Formula, Case, Method, Remark, Result
amorphous Ga-Zn-O with Ga:Zn = 5:1, "Ga atom (bonded to 4 O; 3.93 Å from the defect) at interstitial H (charge -1; as H on metal; nearest metals Zn at 1.6 Å, Ga at 1.8 Å, Ga at 2.7 Å, Ga at 2.8 Å and Ga at 2.8 Å)", r2SCAN, such values missed their lab check; a learned potential made the glass; usually not the lowest form at this charge, ⁷¹Ga quadrupolar coupling constant C_Q -22.8 MHz; quadrupole asymmetry parameter η 0.80
amorphous Ga-Zn-O with Ga:Zn = 2:1, "Ga atom (bonded to 4 O; 3.26 Å from the defect) at an O vacancy holding one H (charge -1; as H on metal; the missing O was bonded to 2 Ga and 1 Zn; nearest metals Ga at 1.8 Å, Ga at 1.9 Å, Ga at 3.1 Å, Ga at 3.1 Å and Zn at 3.3 Å)", HSE06 on r2SCAN geometries, "such values missed their lab check; a learned potential made the glass; metals trap two of the electrons; the sign means little, as η is near 1", ⁷¹Ga quadrupolar coupling constant C_Q 11.1 MHz
amorphous In-Ga-Zn-O (In:Ga:Zn = 2:3:1), "Ga atom (bonded to 4 O; 3.29 Å from the defect) at an O vacancy (charge +2; the missing O was bonded to 2 In and 2 Ga; nearest metals Ga at 2.2 Å, In at 2.4 Å, In at 2.5 Å, Ga at 3.0 Å and Ga at 3.3 Å)", HSE06 on r2SCAN geometries, such values missed their lab check; a learned potential made the glass, ⁷¹Ga quadrupolar coupling constant C_Q 22.4 MHz
amorphous In-Ga-O with In:Ga = 1:2, "Ga atom (bonded to 4 O; 1.91 Å from the defect) at an O vacancy (charge +2; the missing O was bonded to 2 Ga; nearest metals Ga at 1.9 Å, Ga at 2.7 Å, Ga at 2.8 Å, In at 2.8 Å and Ga at 3.1 Å)", HSE06 on r2SCAN geometries, such values missed their lab check; a learned potential made the glass, ⁷¹Ga quadrupolar coupling constant C_Q -15.4 MHz
amorphous In-Ga oxide (In:Ga = 1:5), "Ga atom (bonded to 4 O; 3.73 Å from the defect) at an O vacancy (charge 0; the missing O was bonded to 3 Ga; nearest metals Ga at 1.5 Å, Ga at 1.6 Å, Ga at 2.3 Å, In at 3.5 Å and Ga at 3.7 Å)", HSE06 on r2SCAN geometries, such values missed their lab check; a learned potential made the glass, ⁷¹Ga quadrupolar coupling constant C_Q -19.0 MHz
amorphous Ga2O3, "Ga atom (bonded to 4 O and 1 H; to 5 O without the defect; 1.92 Å from the defect) at an O vacancy holding one H (charge +1; as H on metal; the missing O was bonded to 3 Ga; nearest metals Ga at 1.9 Å, Ga at 2.0 Å, Ga at 2.4 Å, Ga at 2.8 Å and Ga at 3.6 Å)", r2SCAN, such values missed their lab check; a learned potential made the glass, ⁷¹Ga quadrupolar coupling constant C_Q 22.2 MHz; quadrupole asymmetry parameter η 0.23
amorphous In-Ga-Zn-O (In:Ga:Zn = 1:4:1), "Ga atom (bonded to 4 O; 3.89 Å from the defect) at an O vacancy (charge 0; the missing O was bonded to 3 Ga; nearest metals Ga at 1.2 Å, Ga at 1.7 Å, Ga at 3.0 Å, Zn at 3.1 Å and Ga at 3.5 Å)", HSE06 on r2SCAN geometries, such values missed their lab check; a learned potential made the glass, ⁷¹Ga quadrupolar coupling constant C_Q -12.4 MHz
amorphous Ga-Zn-O with Ga:Zn = 1:2, "Ga atom (neighbours O at 1.82, 1.89 and 1.90 Å; H at 1.56 Å; nearest metal Zn at 2.83 Å; 1.56 Å from the defect) at interstitial H (charge -1; as H on metal; nearest metals Ga at 1.6 Å, Ga at 2.4 Å, Zn at 3.0 Å, Zn at 3.2 Å and Zn at 3.3 Å)", LAK on r2SCAN geometries, such values missed their lab check; a learned potential made the glass; usually not the lowest form at this charge; includes a lasting rearrangement of the glass, ⁷¹Ga quadrupolar coupling constant C_Q 24.9 MHz; quadrupole asymmetry parameter η 0.71